Calculated properties

| Formula | Case | Method | Theoretical E_gap (thin slab, incl. surface states, before reaction) [eV] | Theoretical energy gap E_g of the thin slab with its surface states at the transition state [eV] | Theoretical gap between the highest occupied and lowest unoccupied levels of the thin slab, surface states included, after the step and loss of any gaseous product [eV] |
|---|---|---|---|---|---|
| α-cristobalite SiO2(101) slab terminated by 4.9 single Si–OH groups per nm² of surface | etch step (*O)3Si(CH3) + Cl(g) → (*O)3Si(CH2•) + HCl(g) (Cl• taking H), 1.63 nm² surface cell | r2SCAN+rVV10 | 6.63 | 2.11 | 3.23 |